DFT results

Ba16TiOsW6O40 in Cm, monoclinic
functional: HSE
calculated SOC-corrected band gap: 1.72 eV
ρ_calc: 7.02 g/cm^3
decomposition energy (negative if stable): 15 meV atom⁻¹

Ag5Hg2In5(SO4)12 in P2/m, monoclinic
functional: HSE
calculated SOC-corrected band gap: 2.68 eV
ρ_calc: 4.24 g/cm^3
decomposition energy (negative if stable): 12 meV atom⁻¹

ZnSc4Ga2SnS12 in P21, monoclinic
functional: HSE
calculated SOC-corrected band gap: 2.75 eV

In7Ga8Al16IrO48 in P1, triclinic
functional: HSE
calculated SOC-corrected band gap: 2.30 eV
ρ_calc: 4.94 g/cm^3
decomposition energy (negative if stable): 104 meV atom⁻¹

Sr7Ag7CuHg(AsO4)8 in P1
functional: r2SCANh
calculated SOC-corrected band gap: 1.42 eV
ρ_calc: 5.49 g/cm^3

Y8AgSc7O16(O2)8 in Cm, monoclinic
functional: HSE
calculated SOC-corrected band gap: 1.10 eV

Ba12Lu22AgScO48 in P1, triclinic
functional: HSE
calculated SOC-corrected band gap: 1.71 eV

Ta5NbIr4Pt2Al4Sb2 in C2, monoclinic
functional: HSE
calculated SOC-corrected band gap: 0.71 eV

CuMg24Cd6GaS32 in P-43m
functional: r2SCANh
calculated SOC-corrected band gap: 2.09 eV
ρ_calc: 2.75 g/cm^3
decomposition energy (negative if stable): 39 meV atom⁻¹

Gd8Ta7ReO32 in C2
functional: HSE
calculated SOC-corrected band gap: 2.30 eV

lithium magnesium gallium telluride (LiMg6GaTe8) in F-43m, cubic
functional: HSE
calculated SOC-corrected band gap: 1.14 eV

Cu16Zn8RuSi7Te16S16 in P2
functional: r2SCANh
calculated SOC-corrected band gap: 0.97 eV
ρ_calc: 5.21 g/cm^3
decomposition energy (negative if stable): 80 meV atom⁻¹

Mg31TiIrV15O72 in P3
functional: HSE
calculated SOC-corrected band gap: 1.38 eV

AgAu6Sc7O14 in P-1
functional: HSE
calculated SOC-corrected band gap: 2.88 eV

sodium magnesium gallium sulfide (NaMg6GaS8) in Fm-3m, cubic
functional: HSE
calculated SOC-corrected band gap: 2.62 eV

Cs6Li5AlAs2Te2Se2 in Pma2
functional: HSE
calculated SOC-corrected band gap: 2.04 eV